Pt2Al3 [P-3m1], free-standing 0.98 nm diameter [2-1-10] nanowire, 20 atoms per repeat, as Al12Pt8, 300 K, current along the wire; r2SCAN (remark: not checked against measurements; partly reconstructed from the ideal cut); ballistic conductance 8.23 G₀; ballistic conductance per cross-sectional area 0.843 ×10¹⁵ S/m²; ratio to the bulk's ballistic conductance per area 1.74; ratio to the bulk's conductivity (at the same constant relaxation time) 1.09
the reaction Ti(N(CH3)2)3(Cp)* → Ti(cyclo[CCHCHCHCH])(N(CH3)2)3* + H* on Si/Ti-terminated C54-TiSi2(131) (axes a < b < c); harmonic transition-state theory on r2SCAN+rVV10//rev-vdW-DF2 (remark: the same calculation in rev-vdW-DF2 missed its lab check on barriers; an adsorbate's ring lies on the surface, and has nearly left its metal; the barrier may be too low, as DFT didn't follow the whole path); log10 of the forward rate constant in s⁻¹ (200 °C) 12.4; log10 of the forward rate constant in s⁻¹ (300 °C) 12.4; log10 of the forward rate constant in s⁻¹ (400 °C) 12.4; log10 of the backward rate constant in s⁻¹ (300 °C, per site at unit coverages) 6.9
Zr [P6₃/mmc], vacancy-mediated migration of Os, on Zr's site, paired with a vacancy of Zr; r2SCAN; magnetic moment of Os (in the lowest state) 0 μB; relaxation volume (in the lowest state) -26.1 Å³; shortest Os-Zr distance (in the lowest state) 2.81 Å
zircon (ZrSiO₄), vacancy on the O sublattice, charge +1, spin 1/2, about Cs symmetry, nucleus: Zr with 7 O at 2.03 to 2.27 Å, 3.78 Å from the atom with the most spin; HSE06 (remark: this charge is never the stable one; the isotropic part is numerically unsure by about 3 MHz; the isotropic part lacks core polarization); principal ⁹¹Zr hyperfine value (smallest in size) -4.93 MHz; principal ⁹¹Zr hyperfine value (middle in size) -6.57 MHz; principal ⁹¹Zr hyperfine value (largest in size) -18.0 MHz
In-Ga-Zn oxide (amorphous, 3:1:1 metal atomic ratio), O atom (bonded to 2 In, 1 Ga and 1 Zn; 3.81 Å from the defect) at interstitial H (charge -1; as a hydroxyl; nearest metals Ga at 2.4 Å, In at 2.5 Å, In at 2.6 Å, Ga at 2.9 Å and In at 3.1 Å); r2SCAN (remark: such values missed their lab check; a learned potential made the glass; it may ionize in a larger cell; metals trap two of the electrons, and in HSE06 such forms are almost never as stable as charge +1; includes a lasting rearrangement of the glass); quadrupole coupling C_Q of ¹⁷O -2.12 MHz; field-gradient asymmetry η 0.59
amorphous In-Ga oxide (In:Ga = 1:5), O atom (bonded to 1 In and 2 Ga; 3.67 Å from the defect) at an O vacancy holding one H (charge +1; as H on metal; the missing O was bonded to 3 Ga; nearest metals Ga at 2.0 Å, Ga at 2.1 Å, Ga at 2.2 Å, In at 3.5 Å and In at 3.7 Å); HSE06 on r2SCAN geometries (remark: such values missed their lab check; a learned potential made the glass); quadrupole coupling C_Q of ¹⁷O 5.65 MHz
hexagonal La₂O₃ [P-3m1], Cr-for-La substitution, net spin 3 μB at charge 0 and 4 μB at charge -1; HISS (remark: such values missed their lab check); vertical emission energy if radiative (electron capture at charge 0) 0.50 eV; vertical photoionization energy (electron release from charge -1) 4.40 eV
indium gallium zinc oxide InGaZnO₄ [P2/m], complex of a N-for-O substitution and antisite Zn on the Ga sublattice, with its cations ordered, on the O site with 1 Ga + 3 In neighbours at a mean 2.15 Å, net spin 1 μB at charge +3 and 2 μB at charge +2, in a metastable form at charge +2; HSE06 + one-dimensional multiphonon theory (remark: it has rearranged away from the named sites; an unsure charge correction; from an extrapolated curve; such values missed their lab check badly, and real capture can be far faster); direct multiphonon capture cross-section at 300 K (electron capture at charge +3) 5.4e-14 cm²; direct multiphonon capture cross-section at 150 K (electron capture at charge +3) 4.1e-15 cm²; direct multiphonon capture coefficient at 300 K (electron capture at charge +3) 1.3e-06 cm³/s; activation energy of the capture cross-section near 300 K (electron capture at charge +3) 0.08 eV
hydrogen adatom on the (211) face of iridium with a pre-existing C5H5 adlayer of 2.2 rings per nm², 1.82 nm² cell; r2SCAN+rVV10//rev-vdW-DF2 (remark: the same calculation in rev-vdW-DF2 missed its lab check on clean surfaces; the clean surface's cell may differ in width); change in adsorption energy from the clean surface (positive if weaker) 0.23 eV
gallium arsenide GaAs, Pd-for-Ga substitution, net spin 2 μB at charge -1 and 1 μB at charge -2; HSE06 (remark: the spin is unsure; such values missed their lab check); emission width at 0 K (hole capture at charge -2) 0.11 eV
gas-phase abstraction Al(CH₃CH(CH₃)O)(CH₃)₂ + O → Al(CH₃C(CH₃)O)(CH₃)₂ + OH; ωB97X-D3(BJ); activation entropy at 298 K and 1 bar (from separated reactants, triplet path) -135.0 J/(mol K); zero-point contribution to the activation enthalpy (from separated reactants, triplet path) -12.1 kJ/mol
α-cristobalite SiO2(101) with 4.9 single silanols per nm², reaction Al-O-H* + SiMe3(NMe2) → Al-O-SiMe3* + HNMe2 (next cycle's ligand exchange; following O-H* + AlMe3 → O-AlMe2* + CH4 and then O-AlMe2* + H2O → O-AlMe(OH)* + CH4 and then O-AlMe(OH)* + H2O → O-Al(OH)2* + CH4; the grafted Al is bonded to one O and one OH of the surface), 1.63 nm² cell; r2SCAN+rVV10 (remark: the starting surface has a lower form); change in the cell's outward dipole (after the step, with any gaseous product gone, from the surface before the step) -0.26 e Å
the gas-phase reaction [Y(SiH3)3]2 → 2 Y(SiH3)3; a collision-limit estimate on CCSD(T)//PBE0-D3(BJ) (remark: not checked against measurements); log10 of an upper bound on the high-pressure rate constant in s⁻¹ (200 °C) -17.3; log10 of an upper bound on the high-pressure rate constant in s⁻¹ (300 °C) -10.4; log10 of an upper bound on the high-pressure rate constant in s⁻¹ (400 °C) -5.6
AlI₃* scission to AlI₂* + I* on Al-terminated Al₃Ti (110) precovered by 6.4 I nm⁻², 1.4 nm² cell; harmonic transition-state theory on rev-vdW-DF2 (remark: this method missed its lab check on clean surfaces' barriers; the layer rearranges into a higher form than its reference, and a lower one may exist; an adsorbed state may be short-lived; it may split as it lands; the layer has a lower arrangement that the search missed; the surface itself rearranges; only an estimate, as no saddle converged; may be too fast, as any rise to the separated fragments isn't counted; the reactant is unbound in this method, so this means little); log10 of the forward rate constant in s⁻¹ (200 °C) 4.7; log10 of the forward rate constant in s⁻¹ (300 °C) 6.0; log10 of the forward rate constant in s⁻¹ (400 °C) 6.9
TS3 for H₂O₂ oxidation of the In–As bond in In(OH)₂(H₂O)–AsH₂, an InAs cluster model, in aqueous solution, 4 further explicit waters, etchant at 1 mol/L, multistep oxidation; at this point: In-As breaks; ωB97M-V/SMD//B3LYP-D4 (remark: the vibrations don't confirm a saddle); In-As Wiberg bond order (bond to the leaving group) 0.22; intrinsic atomic orbital charge on the central In 1.51 e; intrinsic atomic orbital charge on the leaving As 0.64 e
pristine α-Al₂O₃(1-102), ordered monolayer of the phosphonic acid C6H7O3P (R-PO(OH)2 → RPO3H* + H*, R = phenyl, H* on a surface anion); r2SCAN+rVV10 on rev-vdW-DF2 geometries (remark: not checked against measurements; a small difference, which magnifies errors; at one density or more, protons moved, so the layer isn't quite the equation's product); reaction energy per added molecule (on going from 2.74 to 4.11 per nm², negative if favourable) -4.8 eV
thermal atomic layer deposition of Mo₂N from MoO₂Cl₂ followed by N₂H₄ on the Mo/N-terminated (001) surface of β-Mo₂N, doses: 10 Pa for 2 s then 100 Pa for 10 s, with 5 s purges; a mean-field microkinetic model on optB88-vdW//rev-vdW-DF2 (worse than guessing on published processes) (remark: this model missed its lab check; the model lacks some of a nitride's states, so a lack of growth may be false; saturation is unsure, as dense layers rebuild the surface; no growth of Mo2N; that may be false, as this functional puts deposition too far uphill); net Mo growth per cycle (100 °C) 0.00 atoms/nm²; net N growth per cycle (100 °C) 0.00 atoms/nm²; net Mo growth per cycle (200 °C) 0.00 atoms/nm²; net N growth per cycle (200 °C) 0.00 atoms/nm²; net Mo growth per cycle (300 °C) 0.00 atoms/nm²; net N growth per cycle (300 °C) 0.00 atoms/nm²
(111)-oriented SrF₂ surface, reaction Sr* + 2 F* + 2 Hacnac(g) → Sr vacancy + Sr(acnac)2(g) + 2 HF(g) (acnac = 4-iminopent-2-en-2-olate) at a top Sr atom (originally bonded to 7 F), 1.29 nm² cell; rev-vdW-DF2//r2SCAN+rVV10 (remark: r2SCAN+rVV10 missed its lab check on which materials etch); overall reaction energy per atom removed 6.29 eV
(110)-oriented MgF₂ surface, ligand transfer F* + AlCl(CH3)2 → CH3* + AlFCl(CH3), which hands CH3 to a top Mg atom (originally bonded to 5 F), 1.58 nm² cell; transition-state theory on r2SCAN+rVV10 (remark: this method missed its lab check on barriers; a higher saddle may lie on the way; a lower path may exist; the barrier may be largely the molecule's release from another site; the products lie above the transition state; the saddle may be that of another motion); log10 of the rate constant of crossing the barrier in s⁻¹ (from the adsorbed state, 150 °C) -6.2; log10 of the rate constant of crossing the barrier in s⁻¹ (from the adsorbed state, 250 °C) -2.7; log10 of the rate constant of crossing the barrier in s⁻¹ (from the adsorbed state, 350 °C) -0.3
gaseous Si(NHMe), name: (methylamido)silicon; binary-encounter-Bethe (BEB) theory on G0W0 levels//ωB97X-D3(BJ) (remark: not checked against measurements); electron energy at the peak of the ionization cross section 62 eV
an O vacancy with added NH near the interface of monoclinic HfO2(001) on amorphous SiO2, 0.7 Å into the monoclinic HfO2 from interface 1; TASK (remark: one site in one model; a metastable level in HSE06; the passivant doesn't stay bonded at the defect; the same calculation in HSE06 missed its lab check); transition level above valence band of monoclinic HfO2 (-1/-2) 4.74 eV
wurtzite AlN [P63mc], C on N's site next to S on N's site, charge +1, spin 1/2, about Cs symmetry, nucleus: S with 4 Al at 2.21 to 2.30 Å, part of the defect, 2.96 Å from the atom with the most spin; r2SCAN on HSE06 geometries (remark: the isotropic part lacks core polarization); isotropic ³³S hyperfine coupling a 33.2 MHz; axial ³³S hyperfine coupling b (A∥ = a + 2b) 7.91 MHz
Os-Al compound OsAl [Pm-3m], Sn-for-Os substitution; r2SCAN (remark: not checked against measurements); solution energy (against bulk Sn and bulk Os) 1.24 eV
Mo [Im-3m], O–O interstitial–interstitial complex, 108-site supercell, 2.30 Å apart, sharing 2 host neighbours, each O beside 4 Mo; r2SCAN (remark: not checked against measurements; the interaction reaches far, so further shells and periodic images may matter); binding energy (positive if they attract) 0.944 eV
protolytic elimination of HCl from Ta(CH₃)₃Cl₂ + PH₃ to form Ta(CH₃)₃(PH₂)Cl in the gas phase; ωB97M-V//ωB97X-D3(BJ); Eckart tunneling factor at the highest transition state (100 °C) 0.98; Eckart tunneling factor at the highest transition state (200 °C) 0.98; Eckart tunneling factor at the highest transition state (300 °C) 0.97; Eckart tunneling factor at the highest transition state (400 °C) 0.97
tantalum nitride Ta₅N₆ [P6₃/mcm], Os-for-Ta substitution, the lowest of the inequivalent sites; PBEsol on r2SCAN geometries (remark: not checked against measurements); solution energy (against bulk Os and bulk Ta) 3.95 eV
uptake of one C₂H₄O₃ by [Ge(OH)₅]⁻ in water, releasing 2 H₂O and forming [Ge(C₂H₂O₃)(OH)₃]⁻, ligand, in any protonation state: glycolate; ωB97M-V/C-PCM//B3LYP-D4 with no outer waters (remark: not checked against measurements, and ωB97M-V/SMD's mean absolute error on binding constants is 9.3 log units); log10 of the equilibrium constant at 25 °C 12.7
zinc-blende SiGe [F-43m], Ag on Si's site, an ordered alloy, charge -2, spin 1/2, about C1 symmetry, nucleus: Si with 4 Ge at 2.39 to 2.41 Å, 2.39 Å from the atom with the most spin; HSE06 (remark: the isotropic part lacks core polarization); isotropic ²⁹Si hyperfine coupling a -11.4 MHz; axial ²⁹Si hyperfine coupling b (A∥ = a + 2b) -3.14 MHz
Al₄Sb₃As [P-43m], K-for-Al substitution, an ordered alloy; DD-RSH-CAM; distance from the K atom to its nearest neighbour, As (charge -2) 2.94 Å; displacement of the K atom from the lattice site (charge -2) 0.90 Å
the first transition state in the aqueous cleavage of the Si-O bond of Si(OH)2-O in the ring Si(OH)2O(SiH2O)3 (a cluster model of SiO2) by H2F3⁻, 3 further explicit waters, etchant at 1 mol/L, associative path; at this point: Si-F forms and H transfer; ωB97M-V/SMD//B3LYP-D4; Si-O Wiberg bond order (bond to the leaving group) 0.70; intrinsic atomic orbital charge on the central Si 1.91 e; intrinsic atomic orbital charge on the leaving O -1.01 e; Si-F Wiberg bond order (forming bond) 0.23
gas-phase reaction Ti(NH2)(OMe)3 → Ti(OMe)3 + NH2; PBE0-D3(BJ) (remark: not checked against measurements); reaction entropy at 298 K and 1 bar 170 J/(mol K)
Si-C oxidation in Si(OH)₂F-CH₂SiH₃ (SiC or SiCO cluster model) by H₂SO₅, aqueous, 3 further explicit waters, etchant at 1 mol/L, its parts already together, multistep oxidation; ωB97M-V/SMD//B3LYP-D4 (remark: this method missed its lab check); Gibbs energy of the reactant complex relative to the separated reactants (25 °C) 19.7 kJ/mol; Gibbs energy of the first transition state relative to the separated reactants (Si-O forms and H transfer, 25 °C) 69.8 kJ/mol; Gibbs energy of the intermediate relative to the separated reactants (adduct, 25 °C) 65.8 kJ/mol; Gibbs energy of the product complex relative to the separated reactants (25 °C) -296.4 kJ/mol